Relaxed structures from a DFT study of Ag on Zn's site next to F on O's site in ZnO (P63mc)

They can include metastable forms and reference structures, such as a clean host or a free molecule. Learned potentials proposed many of the starting structures, and made any amorphous part.

A periodic cell (AgFO149Zn149), relaxed in DD-r2SCAN (23.1% exact exchange):
300
Lattice="16.1289 0 0 -8.0644 13.968 0 0 0 15.5288" pbc="T T T"
Zn 3.236 1.907 0.005
Zn -1.626 4.664 -0.001
Zn 4.851 4.673 0.002
Zn -3.215 7.423 0
Zn 6.443 7.43 0.002
Zn -4.834 10.068 0.05
Zn -1.602 10.237 0.002
Zn 8.031 10.212 0.005
Zn 0.028 13.04 0
Zn 3.212 13.044 -0.001
Zn -3.072 13.12 0.05
Ag -6.603 13.124 0.117
O 0.001 1.87 1.967
O 3.233 1.87 1.976
O 6.445 1.856 1.967
O 9.673 1.864 1.967
O 12.903 1.862 1.965
O -1.621 4.662 1.97
O 1.613 4.657 1.961
O 4.846 4.658 1.973
O 8.066 4.655 1.968
O 11.287 4.658 1.967
O 3.225 7.449 1.965
O 6.453 7.442 1.973
O -3.228 7.452 1.97
O -0.003 7.451 1.966
O 9.679 7.458 1.967
O -4.829 10.241 1.971
O -1.615 10.244 1.972
O 1.61 10.245 1.966
O 4.837 10.242 1.961
O 8.061 10.233 1.976
O -3.219 13.029 1.971
O -0.003 13.037 1.97
O 3.216 13.04 1.97
O 6.445 13.032 1.967
O -6.437 13.028 2.336
Zn 4.83 0.936 2.606
Zn 8.064 0.933 2.587
Zn 11.291 0.934 2.582
Zn 14.523 0.927 2.576
Zn 1.613 0.964 2.629
Zn -0.003 3.731 2.578
Zn 3.226 3.735 2.584
Zn 6.453 3.723 2.586
Zn 9.678 3.724 2.587
Zn 12.901 3.723 2.582
Zn -1.612 6.519 2.588
Zn 1.612 6.518 2.577
Zn 4.836 6.52 2.587
Zn 8.067 6.518 2.586
Zn 11.288 6.518 2.587
Zn -3.212 9.303 2.609
Zn 0.004 9.31 2.586
Zn 3.226 9.312 2.577
Zn 6.442 9.306 2.584
Zn 9.668 9.317 2.606
Zn -1.598 12.098 2.609
Zn 1.612 12.104 2.588
Zn 4.831 12.105 2.578
Zn 8.035 12.089 2.629
Zn -4.807 12.087 2.65
O -0.005 3.735 4.55
O 1.611 6.522 4.549
O 3.222 9.311 4.549
O 4.827 12.105 4.55
O 4.843 0.928 4.57
O 8.065 0.931 4.556
O 11.285 0.933 4.552
O 14.511 0.934 4.551
O 1.614 0.967 4.612
O 3.23 3.733 4.555
O 6.454 3.724 4.555
O 9.677 3.725 4.556
O 12.899 3.728 4.552
O -1.614 6.522 4.557
O 4.836 6.519 4.556
O 8.066 6.516 4.555
O 11.291 6.517 4.556
O -3.223 9.306 4.57
O -0.002 9.313 4.556
O 6.447 9.304 4.555
O 9.682 9.309 4.57
O -4.8 12.083 4.624
O -1.607 12.105 4.57
O 1.609 12.104 4.557
O 8.034 12.086 4.612
Zn -6.451 13.036 5.118
Zn -0.014 1.875 5.178
Zn 3.235 1.876 5.189
Zn 6.458 1.866 5.177
Zn 9.678 1.864 5.174
Zn 12.899 1.865 5.164
Zn -1.617 4.658 5.168
Zn 1.611 4.658 5.163
Zn 4.842 4.659 5.171
Zn 8.065 4.655 5.175
Zn 11.289 4.655 5.174
Zn -3.226 7.442 5.181
Zn 0.001 7.449 5.172
Zn 6.45 7.445 5.171
Zn 9.677 7.442 5.177
Zn 3.223 7.451 5.169
Zn -4.835 10.227 5.212
Zn -1.61 10.241 5.184
Zn 1.614 10.242 5.172
Zn 4.836 10.243 5.163
Zn 8.057 10.228 5.189
Zn -3.21 13.041 5.212
Zn 0.006 13.041 5.181
Zn 3.221 13.039 5.169
Zn 6.433 13.043 5.178
O -0.01 1.871 7.148
O 6.459 1.866 7.145
O 9.676 1.864 7.144
O 12.894 1.867 7.134
O -1.618 4.659 7.138
O 1.612 4.662 7.133
O 4.842 4.659 7.14
O 8.065 4.655 7.144
O 11.288 4.656 7.144
O -3.227 7.447 7.15
O -0.001 7.45 7.143
O 6.451 7.445 7.14
O 9.678 7.441 7.145
O 3.224 7.45 7.139
O 1.612 10.243 7.143
O 4.833 10.241 7.133
O -6.448 13.034 7.125
O 0.002 13.039 7.15
O 3.22 13.039 7.139
O 6.439 13.04 7.148
O 3.235 1.871 7.158
O -4.836 10.235 7.179
O -1.61 10.241 7.153
O 8.061 10.231 7.158
O -3.218 13.038 7.179
Zn 1.609 0.929 7.728
Zn 14.506 0.937 7.749
Zn 8.064 12.109 7.728
Zn 4.846 0.941 7.762
Zn 8.067 0.933 7.766
Zn 11.29 0.932 7.759
Zn -0.001 3.734 7.753
Zn 3.224 3.737 7.755
Zn 6.451 3.728 7.762
Zn 9.677 3.724 7.762
Zn 12.902 3.725 7.759
Zn -1.611 6.516 7.762
Zn 1.613 6.519 7.759
Zn 4.836 6.52 7.758
Zn 8.061 6.516 7.762
Zn 11.29 6.514 7.766
Zn -3.217 9.305 7.771
Zn 0.005 9.309 7.764
Zn 3.225 9.311 7.759
Zn 6.44 9.307 7.755
Zn 9.672 9.3 7.762
Zn -4.847 12.11 7.762
Zn -1.602 12.101 7.771
Zn 1.615 12.104 7.762
Zn 4.83 12.101 7.753
O 1.61 0.937 9.708
O 4.849 0.938 9.731
O 8.066 0.932 9.736
O 11.288 0.932 9.729
O 14.505 0.937 9.713
O 0 3.737 9.719
O 3.224 3.738 9.721
O 6.451 3.727 9.731
O 9.677 3.725 9.733
O 12.901 3.726 9.729
O -1.612 6.518 9.732
O 1.613 6.52 9.728
O 4.836 6.519 9.727
O 8.062 6.517 9.732
O 11.29 6.516 9.736
O -3.217 9.305 9.742
O 0.003 9.31 9.734
O 3.224 9.311 9.728
O 6.439 9.306 9.721
O 9.676 9.299 9.731
O -1.603 12.101 9.742
O 1.613 12.104 9.732
O 4.827 12.099 9.719
O 8.057 12.105 9.708
O -4.84 12.106 9.754
Zn -0.01 1.87 10.316
Zn 3.224 1.873 10.315
Zn 12.901 1.863 10.35
Zn -1.613 4.654 10.347
Zn 1.611 4.658 10.35
Zn 4.837 4.659 10.347
Zn 8.064 4.656 10.348
Zn 0.002 7.447 10.349
Zn 3.225 7.45 10.347
Zn 6.448 7.449 10.347
Zn -4.841 10.223 10.322
Zn 1.616 10.242 10.349
Zn 4.836 10.243 10.35
Zn 8.055 10.239 10.315
Zn -6.475 13.05 10.314
Zn -3.21 13.048 10.322
Zn 3.227 13.038 10.347
Zn 6.44 13.041 10.316
Zn 6.458 1.87 10.353
Zn 9.68 1.863 10.351
Zn 11.291 4.653 10.351
Zn -3.224 7.44 10.352
Zn 9.674 7.44 10.353
Zn -1.605 10.239 10.354
Zn 0.009 13.04 10.352
O -0.023 1.873 12.277
O 3.244 1.875 12.276
O 6.458 1.866 12.324
O 9.677 1.863 12.321
O 12.897 1.866 12.319
O -1.617 4.657 12.315
O 1.611 4.654 12.318
O 4.84 4.658 12.315
O 8.066 4.655 12.319
O 11.29 4.656 12.321
O -3.226 7.445 12.323
O 0.001 7.45 12.319
O 6.45 7.447 12.315
O 9.677 7.442 12.324
O 3.224 7.451 12.317
O -4.841 10.228 12.312
O -1.613 10.243 12.327
O 1.613 10.242 12.319
O 4.839 10.245 12.318
O 8.063 10.221 12.276
O -6.463 13.043 12.305
O -3.214 13.046 12.312
O 0.003 13.039 12.323
O 3.223 13.039 12.315
O 6.43 13.051 12.277
Zn -4.844 12.108 12.728
Zn 4.832 0.95 12.92
Zn 8.068 0.933 12.939
Zn 11.292 0.93 12.936
Zn 14.518 0.93 12.928
Zn 1.608 0.964 12.891
Zn -0.002 3.718 12.937
Zn 3.225 3.722 12.937
Zn 6.449 3.732 12.933
Zn 9.677 3.724 12.935
Zn 12.905 3.724 12.936
Zn -1.608 6.513 12.933
Zn 1.614 6.514 12.937
Zn 4.836 6.52 12.933
Zn 8.057 6.517 12.933
Zn 11.29 6.514 12.939
Zn -3.22 9.304 12.932
Zn 0.006 9.308 12.938
Zn 3.23 9.312 12.937
Zn 6.453 9.314 12.937
Zn 9.658 9.308 12.92
Zn -1.603 12.104 12.932
Zn 1.619 12.104 12.933
Zn 4.843 12.111 12.937
Zn 8.033 12.093 12.891
O 1.629 1.2 14.792
F -4.548 11.938 14.783
O 7.839 11.957 14.792
O 4.841 0.939 14.899
O 8.061 0.932 14.912
O 11.283 0.936 14.908
O 14.511 0.934 14.901
O 6.457 3.731 14.906
O 9.676 3.725 14.906
O 12.895 3.728 14.908
O -0.022 3.766 14.903
O 3.251 3.771 14.903
O -1.609 6.523 14.903
O 1.613 6.523 14.906
O 4.834 6.521 14.902
O 8.062 6.511 14.906
O 11.288 6.521 14.912
O -3.206 9.29 14.906
O 0.002 9.311 14.909
O 3.222 9.309 14.906
O 6.424 9.267 14.903
O 9.672 9.306 14.899
O -1.584 12.099 14.906
O 1.611 12.1 14.903
O 4.792 12.104 14.903
Zn -0.011 1.89 15.517
Zn 6.46 1.882 15.525
Zn 9.677 1.867 15.525
Zn 12.903 1.862 15.52
Zn 1.612 4.652 15.512
Zn 8.068 4.653 15.527
Zn 11.286 4.654 15.525
Zn 0.005 7.447 15.523
Zn 3.225 7.45 15.521
Zn 9.664 7.432 15.525
Zn 1.618 10.24 15.523
Zn 4.842 10.245 15.512
Zn 6.422 13.032 15.517

A periodic cell (AgFO149Zn149, charge +1, net moment 1 μB), relaxed in r2SCAN:
300
Lattice="16.1778 0 0 -8.0889 14.0103 0 0 0 15.6339" pbc="T T T"
Zn -0.026 1.949 0.014
Zn 6.507 1.891 0.001
Zn 3.331 1.973 0.044
Zn -1.632 4.692 0.004
Zn 4.884 4.698 0.009
Zn 8.104 4.661 -0.001
Zn 6.461 7.431 0.009
Zn 9.705 7.429 0.001
Zn -3.225 7.452 0.002
Zn 8.046 10.139 0.044
Zn -1.61 10.269 0.005
Zn 0.023 13.077 0.002
Zn 3.209 13.078 0.004
Zn 6.388 13.058 0.014
Zn -4.853 10.095 0.053
Zn -3.08 13.165 0.053
O 0 1.879 1.982
O 3.249 1.878 2.003
O 6.47 1.863 1.976
O 9.709 1.865 1.973
O 12.949 1.864 1.973
O -1.622 4.678 1.979
O 1.619 4.672 1.974
O 4.862 4.671 1.985
O 8.095 4.666 1.975
O 11.328 4.669 1.973
O -3.242 7.483 1.977
O -0.006 7.477 1.974
O 3.235 7.472 1.974
O 6.474 7.464 1.985
O 9.71 7.475 1.976
O -4.862 10.284 1.979
O -1.629 10.28 1.979
O 1.611 10.277 1.974
O 4.852 10.272 1.974
O 8.087 10.257 2.003
O -6.497 13.091 2.032
O -3.249 13.078 1.979
O -0.013 13.076 1.977
O 3.226 13.076 1.979
O 6.462 13.07 1.982
Zn 4.861 0.944 2.639
Zn 8.095 0.935 2.608
Zn 11.329 0.935 2.605
Zn 14.563 0.932 2.61
Zn 1.619 0.968 2.628
Zn 6.478 3.736 2.61
Zn 9.712 3.732 2.605
Zn 12.943 3.732 2.605
Zn -0.002 3.754 2.613
Zn 3.237 3.759 2.621
Zn -1.621 6.545 2.609
Zn 1.614 6.544 2.6
Zn 4.849 6.541 2.612
Zn 8.092 6.532 2.61
Zn 11.327 6.532 2.608
Zn -3.232 9.341 2.627
Zn -0.003 9.342 2.604
Zn 3.228 9.34 2.6
Zn 6.452 9.327 2.621
Zn 9.701 9.328 2.639
Zn -1.616 12.138 2.627
Zn 1.61 12.141 2.609
Zn 4.837 12.135 2.613
Zn 8.06 12.123 2.628
Zn -4.868 12.15 2.602
O 1.617 0.937 4.596
O 4.851 0.931 4.604
O 8.089 0.934 4.582
O 11.326 0.934 4.581
O 14.564 0.932 4.586
O -0.002 3.738 4.586
O 3.234 3.739 4.594
O 6.473 3.734 4.584
O 9.709 3.735 4.58
O 12.943 3.734 4.58
O -1.623 6.543 4.583
O 1.614 6.541 4.577
O 4.851 6.539 4.586
O 8.091 6.538 4.584
O 11.324 6.538 4.582
O -3.246 9.349 4.594
O -0.008 9.344 4.58
O 3.23 9.342 4.577
O 6.468 9.339 4.594
O 9.708 9.343 4.604
O -4.864 12.148 4.574
O -1.63 12.146 4.594
O 1.61 12.144 4.583
O 4.85 12.142 4.586
O 8.086 12.141 4.596
Zn -0.006 1.874 5.221
Zn 3.235 1.876 5.227
Zn 6.477 1.87 5.218
Zn 9.709 1.868 5.21
Zn 12.942 1.868 5.21
Zn -1.622 4.674 5.21
Zn 1.614 4.678 5.213
Zn 4.857 4.673 5.213
Zn 8.092 4.668 5.211
Zn 11.326 4.668 5.21
Zn -3.24 7.473 5.215
Zn -0.002 7.475 5.208
Zn 3.231 7.474 5.207
Zn 6.471 7.467 5.213
Zn 9.708 7.465 5.218
Zn -4.857 10.285 5.232
Zn -1.619 10.274 5.219
Zn 1.614 10.274 5.208
Zn 4.845 10.273 5.213
Zn 8.082 10.271 5.227
Zn -6.478 13.08 5.232
Zn -3.247 13.074 5.232
Zn -0.003 13.079 5.215
Zn 3.23 13.077 5.21
Zn 6.463 13.077 5.221
O 0 1.868 7.197
O 3.232 1.868 7.202
O 6.473 1.868 7.192
O 9.708 1.867 7.186
O 12.944 1.867 7.186
O -1.62 4.672 7.187
O 1.615 4.674 7.187
O 4.856 4.67 7.187
O 8.092 4.668 7.186
O 11.326 4.669 7.186
O -3.239 7.475 7.191
O -0.003 7.474 7.184
O 3.233 7.473 7.183
O 6.472 7.47 7.187
O 9.708 7.47 7.192
O -4.856 10.287 7.209
O -1.621 10.276 7.194
O 1.614 10.275 7.184
O 4.849 10.274 7.187
O 8.086 10.277 7.202
O -6.472 13.077 7.209
O -3.248 13.072 7.209
O -0.004 13.077 7.191
O 3.233 13.077 7.187
O 6.471 13.075 7.197
Zn 1.614 0.938 7.831
Zn 4.857 0.939 7.814
Zn 8.093 0.936 7.816
Zn 11.325 0.934 7.813
Zn 14.557 0.936 7.818
Zn -0.002 3.742 7.814
Zn 3.234 3.746 7.81
Zn 6.473 3.739 7.814
Zn 9.709 3.735 7.813
Zn 12.942 3.735 7.813
Zn -1.618 6.54 7.811
Zn 1.616 6.542 7.813
Zn 4.85 6.54 7.81
Zn 8.088 6.534 7.814
Zn 11.325 6.533 7.816
Zn -3.235 9.339 7.817
Zn 0 9.34 7.814
Zn 3.23 9.34 7.813
Zn 6.462 9.336 7.81
Zn 9.703 9.334 7.814
Zn -1.617 12.142 7.817
Zn 1.616 12.142 7.811
Zn 4.847 12.14 7.814
Zn 8.083 12.143 7.831
Zn -4.862 12.147 7.856
O 1.617 0.936 9.816
O 4.861 0.94 9.794
O 8.093 0.934 9.794
O 11.328 0.933 9.791
O 14.561 0.933 9.796
O 0.001 3.741 9.792
O 3.236 3.746 9.787
O 6.474 3.738 9.791
O 9.71 3.734 9.791
O 12.944 3.733 9.791
O -1.617 6.54 9.789
O 1.616 6.541 9.789
O 4.85 6.54 9.786
O 8.088 6.535 9.791
O 11.326 6.534 9.794
O -3.235 9.339 9.798
O -0.002 9.341 9.791
O 3.232 9.34 9.789
O 6.463 9.335 9.787
O 9.705 9.33 9.794
O -1.617 12.142 9.798
O 1.616 12.141 9.789
O 4.85 12.139 9.792
O 8.087 12.142 9.816
O -4.864 12.148 9.851
Zn -0.01 1.88 10.418
Zn 3.246 1.884 10.402
Zn 6.482 1.876 10.418
Zn 9.712 1.868 10.418
Zn 12.941 1.868 10.422
Zn -1.62 4.673 10.413
Zn 1.618 4.676 10.417
Zn 4.857 4.675 10.412
Zn 8.093 4.667 10.416
Zn 11.327 4.665 10.418
Zn -3.234 7.465 10.416
Zn 0 7.473 10.416
Zn 3.234 7.473 10.415
Zn 6.468 7.466 10.412
Zn 9.705 7.458 10.418
Zn -4.857 10.25 10.407
Zn -1.614 10.272 10.417
Zn 1.617 10.273 10.416
Zn 4.848 10.27 10.417
Zn 8.08 10.257 10.402
Zn -6.496 13.09 10.441
Zn -3.216 13.091 10.407
Zn 0.007 13.078 10.416
Zn 3.232 13.076 10.413
Zn 6.455 13.078 10.418
O -0.005 1.878 12.399
O 3.26 1.888 12.38
O 6.485 1.872 12.399
O 9.715 1.865 12.397
O 12.95 1.863 12.402
O -1.621 4.674 12.391
O 1.621 4.672 12.395
O 4.864 4.673 12.388
O 8.098 4.665 12.394
O 11.331 4.664 12.397
O -3.238 7.47 12.395
O -0.001 7.474 12.394
O 3.235 7.472 12.392
O 6.473 7.461 12.388
O 9.71 7.458 12.399
O 8.084 10.243 12.38
O -4.861 10.259 12.407
O -1.622 10.276 12.398
O 1.615 10.274 12.394
O 4.852 10.27 12.395
O -3.227 13.09 12.407
O 0.001 13.079 12.395
O 3.23 13.077 12.391
O 6.46 13.075 12.399
O -6.494 13.089 12.473
Zn -4.846 12.138 12.837
Zn 8.101 0.935 13.022
Zn 11.33 0.931 13.023
Zn 14.563 0.932 13.029
Zn 1.635 1 13
Zn 4.866 0.958 13.016
Zn 6.477 3.743 13.019
Zn 9.713 3.732 13.021
Zn 12.947 3.733 13.023
Zn -0.002 3.754 13.021
Zn 3.245 3.757 13.024
Zn -1.615 6.538 13.017
Zn 1.618 6.543 13.021
Zn 4.851 6.539 13.017
Zn 8.085 6.529 13.019
Zn 11.329 6.527 13.022
Zn -3.225 9.329 13.018
Zn 0.002 9.339 13.021
Zn 3.231 9.338 13.021
Zn 6.457 9.321 13.024
Zn 9.691 9.317 13.016
Zn -1.603 12.139 13.018
Zn 1.619 12.139 13.017
Zn 4.836 12.135 13.021
Zn 8.04 12.093 13
F -4.653 12.027 14.934
O 4.87 0.95 15.001
O 8.099 0.93 15.004
O 11.335 0.931 15.003
O 14.587 0.918 15.014
O 1.691 1.237 14.964
O 6.481 3.742 15
O 9.716 3.73 15
O 12.95 3.728 15.003
O -0.012 3.789 14.997
O 3.267 3.804 14.998
O -1.616 6.548 14.996
O 4.845 6.543 14.994
O 8.089 6.526 15
O 11.332 6.531 15.003
O 1.614 6.551 14.998
O -3.222 9.328 14.999
O -0.005 9.343 15
O 3.222 9.337 14.998
O 6.428 9.279 14.998
O 9.701 9.318 15.001
O 7.863 11.928 14.964
O -1.601 12.136 14.999
O 1.61 12.135 14.996
O 4.801 12.126 14.997
Ag -6.827 13.281 15.519
Zn 9.721 1.867 15.63
Zn 12.952 1.862 15.63
Zn 1.625 4.688 15.628
Zn 11.332 4.658 15.63
Zn 0.002 7.477 15.629
Zn 3.233 7.474 15.628
Zn 1.615 10.27 15.629
Zn 4.842 10.259 15.628

A periodic cell (AgFO149Zn149), relaxed in r2SCAN:
300
Lattice="16.1778 0 0 -8.0889 14.0103 0 0 0 15.6339" pbc="T T T"
Zn 3.245 1.909 0.008
Zn 6.48 1.888 0
Zn 9.706 1.872 0
Zn -1.631 4.678 0.001
Zn 4.866 4.687 0.005
Zn 8.093 4.668 0.002
Zn 11.32 4.668 0
Zn -3.225 7.446 0.004
Zn 6.463 7.453 0.005
Zn 9.693 7.454 0
Zn 8.058 10.245 0.008
Zn -1.608 10.268 0.006
Zn 0.027 13.08 0.004
Zn 3.222 13.083 0.001
Zn -4.852 10.097 0.055
Ag -6.643 13.175 0.149
Zn -3.082 13.163 0.055
O 0 1.876 1.976
O 3.243 1.876 1.985
O 6.465 1.862 1.977
O 9.703 1.869 1.977
O 12.943 1.868 1.975
O -1.626 4.676 1.98
O 1.618 4.671 1.97
O 4.861 4.672 1.983
O 8.091 4.669 1.979
O 11.321 4.672 1.977
O -3.238 7.473 1.98
O -0.003 7.474 1.976
O 3.235 7.472 1.974
O 6.473 7.464 1.983
O 9.708 7.48 1.977
O -4.843 10.269 1.984
O -1.62 10.275 1.983
O 1.615 10.276 1.976
O 4.852 10.273 1.97
O 8.086 10.264 1.985
O -3.227 13.07 1.984
O -0.002 13.077 1.98
O 3.226 13.08 1.98
O 6.464 13.072 1.976
O -6.454 13.066 2.365
Zn 4.845 0.94 2.627
Zn 8.088 0.936 2.607
Zn 11.325 0.937 2.602
Zn 14.566 0.93 2.597
Zn 1.618 0.971 2.648
Zn -0.003 3.743 2.598
Zn 3.236 3.747 2.604
Zn 6.473 3.734 2.607
Zn 9.707 3.735 2.608
Zn 12.94 3.734 2.602
Zn -1.617 6.539 2.609
Zn 1.617 6.538 2.598
Zn 4.85 6.54 2.607
Zn 8.091 6.537 2.607
Zn 11.322 6.537 2.607
Zn -3.22 9.329 2.63
Zn 0.004 9.337 2.607
Zn 3.236 9.34 2.598
Zn 6.461 9.334 2.604
Zn 9.697 9.344 2.627
Zn -1.601 12.134 2.63
Zn 1.618 12.141 2.609
Zn 4.845 12.141 2.598
Zn 8.056 12.123 2.648
Zn -4.815 12.12 2.669
O 4.858 0.931 4.598
O 8.09 0.934 4.584
O 11.32 0.935 4.579
O 14.555 0.937 4.578
O 1.619 0.971 4.64
O -0.005 3.746 4.577
O 3.24 3.744 4.582
O 6.474 3.735 4.583
O 9.706 3.736 4.584
O 12.938 3.739 4.579
O -1.618 6.542 4.584
O 1.616 6.541 4.576
O 4.851 6.539 4.583
O 8.091 6.536 4.583
O 11.325 6.537 4.584
O -3.232 9.334 4.598
O -0.001 9.341 4.584
O 3.232 9.34 4.576
O 6.466 9.332 4.582
O 9.711 9.337 4.598
O -1.61 12.142 4.598
O 1.614 12.14 4.584
O 4.842 12.142 4.577
O 8.057 12.122 4.64
O -4.813 12.119 4.652
Zn -0.015 1.881 5.216
Zn 3.246 1.882 5.227
Zn 6.478 1.871 5.215
Zn 9.707 1.869 5.213
Zn 12.938 1.87 5.202
Zn -1.622 4.672 5.207
Zn 1.616 4.672 5.201
Zn 4.857 4.674 5.209
Zn 8.09 4.669 5.213
Zn 11.323 4.669 5.213
Zn -3.236 7.464 5.22
Zn 0.002 7.472 5.21
Zn 3.233 7.473 5.207
Zn 6.47 7.467 5.209
Zn 9.707 7.465 5.215
Zn -4.849 10.257 5.249
Zn -1.614 10.272 5.223
Zn 1.619 10.273 5.21
Zn 4.851 10.274 5.201
Zn 8.081 10.258 5.227
Zn -6.47 13.075 5.153
Zn -3.219 13.081 5.249
Zn 0.007 13.08 5.22
Zn 3.231 13.079 5.207
Zn 6.453 13.082 5.216
O -0.01 1.877 7.193
O 3.245 1.877 7.203
O 6.479 1.872 7.19
O 9.705 1.869 7.189
O 12.933 1.873 7.179
O -1.623 4.673 7.184
O 1.616 4.676 7.178
O 4.857 4.673 7.185
O 8.09 4.669 7.19
O 11.323 4.67 7.189
O -3.236 7.469 7.196
O -0.001 7.472 7.188
O 3.234 7.473 7.184
O 6.47 7.467 7.185
O 9.707 7.463 7.19
O -4.85 10.266 7.224
O -1.615 10.272 7.198
O 1.617 10.274 7.188
O 4.847 10.272 7.178
O 8.086 10.262 7.203
O -6.467 13.074 7.167
O -3.227 13.077 7.224
O 0.002 13.078 7.196
O 3.23 13.079 7.184
O 6.458 13.08 7.193
Zn 1.614 0.931 7.783
Zn 4.861 0.943 7.818
Zn 8.092 0.936 7.822
Zn 11.324 0.934 7.815
Zn 14.55 0.94 7.804
Zn -0.001 3.745 7.808
Zn 3.234 3.749 7.81
Zn 6.471 3.739 7.818
Zn 9.707 3.736 7.818
Zn 12.941 3.736 7.815
Zn -1.615 6.536 7.818
Zn 1.618 6.539 7.815
Zn 4.851 6.539 7.814
Zn 8.086 6.536 7.818
Zn 11.324 6.534 7.822
Zn -3.226 9.333 7.827
Zn 0.005 9.337 7.82
Zn 3.235 9.339 7.815
Zn 6.459 9.335 7.81
Zn 9.702 9.328 7.818
Zn -4.862 12.147 7.816
Zn -1.607 12.137 7.827
Zn 1.621 12.141 7.818
Zn 4.845 12.138 7.808
Zn 8.089 12.146 7.783
O 1.615 0.941 9.769
O 4.864 0.941 9.794
O 8.09 0.935 9.799
O 11.323 0.934 9.792
O 14.549 0.94 9.776
O 0 3.749 9.782
O 6.471 3.739 9.794
O 9.706 3.736 9.796
O 12.941 3.737 9.792
O 3.234 3.75 9.783
O -1.616 6.538 9.795
O 1.618 6.54 9.791
O 4.851 6.539 9.79
O 8.086 6.537 9.794
O 11.324 6.536 9.799
O -3.227 9.334 9.805
O 0.003 9.338 9.797
O 3.234 9.339 9.791
O 6.458 9.334 9.783
O 9.706 9.328 9.794
O -4.854 12.142 9.813
O -1.608 12.137 9.805
O 1.618 12.141 9.795
O 4.842 12.135 9.782
O 8.081 12.141 9.769
Zn -0.01 1.876 10.388
Zn 3.234 1.878 10.386
Zn 6.477 1.875 10.426
Zn 9.71 1.869 10.424
Zn 12.94 1.869 10.423
Zn -1.618 4.668 10.421
Zn 1.616 4.672 10.423
Zn 4.851 4.673 10.421
Zn 8.089 4.67 10.421
Zn 11.325 4.667 10.424
Zn -3.234 7.463 10.426
Zn 0.002 7.469 10.422
Zn 3.235 7.472 10.42
Zn 6.467 7.472 10.421
Zn 9.703 7.463 10.426
Zn -4.855 10.255 10.396
Zn -1.61 10.269 10.428
Zn 1.621 10.273 10.422
Zn 4.85 10.274 10.423
Zn 8.079 10.27 10.386
Zn -6.494 13.089 10.384
Zn -3.22 13.087 10.396
Zn 0.009 13.079 10.426
Zn 3.237 13.077 10.421
Zn 6.459 13.081 10.388
O -0.024 1.879 12.356
O 3.254 1.881 12.355
O 6.477 1.871 12.404
O 9.707 1.868 12.401
O 12.936 1.871 12.399
O -1.621 4.671 12.396
O 1.616 4.668 12.399
O 4.854 4.672 12.395
O 8.09 4.669 12.399
O 11.324 4.67 12.401
O -3.236 7.468 12.403
O 0.001 7.472 12.4
O 3.233 7.473 12.397
O 6.469 7.47 12.395
O 9.707 7.465 12.404
O -4.856 10.259 12.394
O -1.618 10.274 12.407
O 1.618 10.273 12.4
O 4.854 10.277 12.399
O 8.087 10.252 12.355
O -6.485 13.084 12.382
O -3.223 13.086 12.394
O 0.003 13.078 12.403
O 3.233 13.079 12.396
O 6.449 13.091 12.356
Zn -4.862 12.147 12.819
Zn 8.092 0.936 13.029
Zn 11.326 0.933 13.027
Zn 14.561 0.933 13.017
Zn 1.613 0.966 12.977
Zn 4.847 0.953 13.01
Zn -0.003 3.728 13.028
Zn 3.234 3.733 13.028
Zn 6.468 3.743 13.024
Zn 9.707 3.736 13.025
Zn 12.944 3.735 13.027
Zn -1.613 6.533 13.024
Zn 1.619 6.534 13.027
Zn 4.851 6.539 13.024
Zn 8.081 6.537 13.023
Zn 11.324 6.534 13.029
Zn -3.23 9.333 13.023
Zn 0.006 9.337 13.029
Zn 3.24 9.341 13.027
Zn 6.473 9.342 13.028
Zn 9.687 9.336 13.01
Zn -1.609 12.141 13.023
Zn 1.624 12.14 13.024
Zn 4.858 12.148 13.028
Zn 8.058 12.13 12.977
O 1.635 1.202 14.884
F -4.572 11.98 14.884
O 7.865 11.993 14.884
O 4.855 0.943 14.995
O 8.085 0.935 15.01
O 11.317 0.939 15.006
O 14.553 0.938 14.998
O 6.476 3.742 15.003
O 9.705 3.737 15.004
O 12.934 3.739 15.006
O -0.022 3.774 15.001
O 3.261 3.781 15.001
O -1.614 6.543 15.001
O 1.618 6.542 15.004
O 4.849 6.54 15
O 8.086 6.53 15.003
O 11.322 6.541 15.01
O -3.216 9.32 15.004
O 0.002 9.339 15.007
O 3.232 9.338 15.004
O 6.445 9.296 15.001
O 9.699 9.334 14.995
O -1.59 12.135 15.004
O 1.615 12.137 15.001
O 4.809 12.142 15.001
Zn -0.009 1.89 15.624
Zn 12.941 1.868 15.629
Zn 1.617 4.665 15.619
Zn 0.005 7.469 15.631
Zn 3.235 7.472 15.628
Zn 1.623 10.271 15.631
Zn 4.857 10.277 15.619
Zn 6.447 13.073 15.624
